DFT results

Formula  System  Theory  Remark  Result
c-In2O3  Fe dopant on an In site, In site, CN = 6 (O), d_avg = 2.19 Å, M = 4 μB (q = +1), 5 μB (q = 0)  r²SCAN  from an extrapolated curve; such values missed their lab check  ΔE_rel at q = +1, initial geometry q = 0 0.76 eV; Huang–Rhys S of the final charge state +1 after a vertical transition at the geometry of charge state 0 18
fluorinated monoclinic ZrO2(-111), with 18.0 F per nm²  etch step *ZrF5 + *O + HF(g) + HF(g) → *ZrF5-F + *O-H + HF(g) (HF splitting its H-F bond over ZrF5 and O, with a second HF as the proton's relay), 1.33 nm² cell  RPBE//r²SCAN+rVV10  not checked against measurements; a higher saddle may lie on the way; other bonds change too; the barrier may be largely the molecule's release from another site; the saddle covers only a later part of the step; the surface is metastable, as it has a lower form  activation energy from the adsorbed state 1.23 eV; ΔE‡ measured from the separated reactants 1.25 eV
a shorted capacitor of polar (Pca21) Hf0.5Zr0.5O2 (001) between TiN(110) electrodes  8 cation planes thick, ordered alloy, rock-salt TiN strained to fit the film, abrupt single-domain model, polarization counted from cubic fluorite, planes counted from the interface that the polarization points away from  r²SCAN+rVV10  not checked against measurements  mean net Bader charge on the cations of cation layer 7 2.65 e; mean net Bader charge on the cations of cation layer 8 2.44 e
amorphous indium-zinc oxide (2:1 In:Zn)  O atom (bonded to 3 In and 1 Zn; 2.79 Å from the defect) at interstitial H (charge -1; as H on metal; nearest metals In at 1.8 Å, In at 1.9 Å, Zn at 2.9 Å, In at 3.0 Å and Zn at 3.4 Å)  LAK on r²SCAN geometries  such values missed their lab check; a learned potential made the glass; usually not the lowest form at this charge  C_Q(¹⁷O) -2.72 MHz
reaction in which the OH⁻ anion, accompanied by the N(CH3)4⁺ cation, splits the Si–O bond of Si(CH3)3–OSiH3 (a cluster model of a low-permittivity organosilicate) in water  associative mechanism, 3 additional explicit waters, preformed etchant complex at 1 mol/L  LC-ωPBE-D3(BJ)/SMD//B3LYP-D4  this method missed its lab check  activation free energy at 25 °C (largest rise from the reactants or any earlier minimum) 75.2 kJ mol⁻¹; log10 of the reaction rate per bond in 1/s from the Eyring equation at 25 °C with the preassociated etchant complex at 1 M -0.4
gas-phase dissociative electron attachment e⁻ + Ga(iPr)2 → Ga(iPr) + iPr⁻  -  r²SCAN-D4//ωB97X-D3(BJ)  not checked against measurements  minimum energy thermochemically required for the reaction at 0 K 1.50 eV
OZn  Nb dopant on a Zn site, q = +3, defect density 1×10²⁰ cm⁻³, without phonon-carrier scattering, orientational average  PBEsol (partly with r²SCAN force constants) + T-matrix and Boltzmann transport  the same calculation in r2SCAN missed its lab check on dopants that give free carriers; the change in the bonds probably reaches beyond the atoms calculated  lattice thermal conductivity κL at 300 K in the mass-only approximation for defect scattering 43.9 W/m-K
a-SiO2 (4.1 OH/nm²)  C atom (in a molecule with no bond to the surface; bonded to H, N and C; one of 2 alike) of intact adsorbed pyrrole, 0.69 nm⁻² coverage  PBEsol ΔSCF on r²SCAN+rVV10 geometries  not checked against measurements; one small patch, and a learned potential made the glass; the surface is metastable, as it has a lower form  core-level C 1s binding-energy shift (relative to C bonded to H, N and C in gaseous pyrrole) 0.03 eV
wurtzite AlN co-doped with 2.08% C and 2.08% O on the anion sublattice  Al48CN46O supercell, cell shape and volume relaxed to zero stress  HSE  -  ε11^S (static, ⊥ c) 7.73; ε33^S (static) 9.61
InGaZnO4 (amorphous)  O atom (neighbours Ga at 1.90 Å (which has 5 O), Zn at 1.98 Å (5 O), In at 2.10 Å (4 O); H at 2.25 Å; 2.25 Å from the defect) at an O vacancy holding two H (charge +1; as two H on metals; the missing O was bonded to 2 In, 1 Ga and 1 Zn; nearest metals In at 2.1 Å, Zn at 2.2 Å, Ga at 2.3 Å, In at 2.7 Å and Zn at 3.1 Å)  r²SCAN  a learned potential made the glass; the structure isn't a minimum in HSE06; this form is never the stable one in HSE06  local s spin magnetization inside the PAW sphere 0.005 electrons; p-orbital spin population in the atom's PAW sphere 0.096 electrons
the reaction Ru(PF3)5(g) + 15/2 CH3OH(g) → Ru(s) + 15/2 CO(g) + 5 PH3(g) + 15 HF(g)  -  RPBE//rev-vdW-DF2  this method missed its lab check, putting depositions too far uphill  electronic energy of reaction 17.40 eV; ΔG_rxn (200 °C, each gas at 1 bar) 1.78 eV; ΔG_rxn (300 °C, each gas at 1 bar) -0.98 eV; ΔG_rxn (400 °C, each gas at 1 bar) -3.75 eV
amorphous In-Ga-Zn oxide (In:Ga:Zn = 10:1:1)  In atom (bonded to 5 O at 2.06 to 2.41 Å), defect-free, quenched sample 2  r²SCAN  such values missed their lab check, which had only other elements; a learned potential made the glass  ¹¹⁵In nuclear quadrupole coupling constant (C_Q) 171 MHz; η (EFG) 0.82
B_Al at the 180° (10-10) domain wall in wurtzite AlN  zigzag inversion domain boundary IDB*, -2% biaxial strain in the basal plane, charge state 0, one defect per 92 Å² of wall area, wall kept planar as it moves  r²SCAN on r²SCAN+rVV10 geometries  not checked against measurements  easier-direction activation barrier for a domain-wall step across the defect 3.414 eV; activation energy for the domain wall to step through the defect (harder direction) 3.536 eV; ΔE_barrier for the DW to pass the defect, overall, easier direction 4.036 eV; overall energy barrier for the domain wall to pass the defect, harder direction 4.036 eV; energy barrier for moving the defect-free domain wall over the same wall area 3.798 eV
reaction of adsorbed Zn(C2H5) with adsorbed IrCl3 to form adsorbed Zn(C2H5)Cl and IrCl2 on Ir(111)  -  harmonic transition-state theory on optB88-vdW//rev-vdW-DF2  the same calculation in rev-vdW-DF2 missed its lab check on barriers; a bond is so stretched that an adsorbate may be little more than its pieces  log10(k_rev/s⁻¹) at 300 °C, per site at unit coverages 5.2
antiferrodistortive O3SrTi  Mg dopant on a Ti site, charge -1, spin 1/2, about C1 symmetry, nucleus: O with 2 Ti at 1.90 to 2.06 Å and 4 Sr at 2.75 to 2.79 Å, 5.18 Å from the atom with the most spin  HSE  this charge is never the stable one; some of the distortion may be the host's own  isotropic ¹⁷O hyperfine constant A_iso -5.46 MHz; anisotropic ¹⁷O hyperfine coupling constant b (A∥ = a + 2b) -6.21 MHz; net spin within the atom's Voronoi cell 0.036 electrons; integrated s spin density inside the atomic PAW sphere 0.001 electrons; p-orbital spin population in the atom's PAW sphere 0.033 electrons
the gas-phase dissociation WOBr⁻ → WBr + O⁻  -  ωB97M-V//ωB97X-D3(BJ)  not checked against measurements; a ground state's spin is unsure  E_diss at 0 K 7.95 eV
gaseous B(nBu)Cl2  -  PBE0-D3(BJ)  -  B-L bond length (L bound through C) 1.556 Å; B-L bond length (L bound through Cl) 1.753 Å; intrinsic atomic orbital (IAO) charge of the central B atom 0.23 e; QTAIM charge on the central B 2.02 e
Ga dangling bond backed by two As atoms and one O atom near the Al2O3 interface with the cation-terminated (001) face of In0.5Ga0.5As  0.5 Å into the In0.5Ga0.5As from interface 1, the upper cation-terminated (001) face of In0.5Ga0.5As against Al2O3, total charge +1, reaction: Ga-H + H on an anion → bare Ga + H2  HISS + transition-state theory with a kT/h prefactor  one path at one site in one model; not checked against measurements  log10 of the ZPE-corrected forward rate constant in s⁻¹ at 125 °C 2.6; log10 of the ZPE-corrected forward rate constant in s⁻¹ at 400 °C 7.1; log10 kr (s⁻¹, ZPE-corrected, T = 125 °C) 10.0; log10 kr (s⁻¹, ZPE-corrected, T = 400 °C) 11.4
H_i in the interfacial region of SiO2 on Si(110)  amorphous SiO2 layer, 5.2 Å away from interface 2, bonded to 1 oxygen when the charge is +1 and to 1 silicon when it is -1  HSE  one site in one model; a lower state of another sort isn't counted; this method missed its lab check  Hubbard U of the defect level, U_eff, with q = 0 as the middle charge state -1.05 eV
N dangling bond (backed by two Si) near the interface of SiO2 on Si3N4 (model 2)  0.9 Å deep in a-Si3N4, measured from interface 2  r²SCAN  one site in one model; one charge is only metastable; the defect moves or rebonds away from this site; the same calculation in HSE06 missed its lab check  (+1/0) charge transition level above the a-Si3N4 VBM -1.16 eV
gas-phase dissociative ionization e⁻ + Me2CO → CH3CO + CH3⁺ + 2 e⁻  parent molecule: acetone  ωB97M-V//ωB97X-D3(BJ)  -  minimum energy thermochemically required for the reaction at 0 K 13.33 eV
Pca2₁ HfO2 with 6.25% Be on cation sites, compensated by vacancies on 3.12% of O sites  zero stress, single Hf30Be2O62 SQS, single domain, axis 1 ∥ long axis, axis 3 ∥ P (fluorite reference)  LDA  not checked against measurements  stiffness tensor element c44 80 GPa; stiffness tensor element c55 77 GPa; stiffness tensor element c66 111 GPa
amorphous In-Ga-Zn oxide (In:Ga:Zn = 1:1:2)  Ga atom (bonded to 4 O; 3.03 Å from the defect) at interstitial H (charge -1; as a hydroxyl; nearest metals Ga at 2.5 Å, Zn at 2.8 Å, In at 2.9 Å, Ga at 3.0 Å and Zn at 3.3 Å)  HSE06 on r²SCAN geometries  such values missed their lab check; a learned potential made the glass; metals trap two of the electrons, and in HSE06 such forms are almost never as stable as charge +1; includes a lasting rearrangement of the glass  quadrupole interaction constant C_Q of the ⁷¹Ga nucleus -13.7 MHz
third transition state in the aqueous cleavage of the Si-N bond of SiF-NH at a corner of the cage Si4(NH)6, whose other corners bear H (a cluster model of silicon nitride) by water (helped by H3PO4)  3 further explicit waters, etchant at 1 mol/L, associative path; at this point: H transfer  ωB97M-V/SMD//B3LYP-D4  -  Wiberg index of the scissile Si–N bond to the leaving group 0.63; IAO atomic charge at the Si centre 1.81 e; q_IAO(leaving N) -1.10 e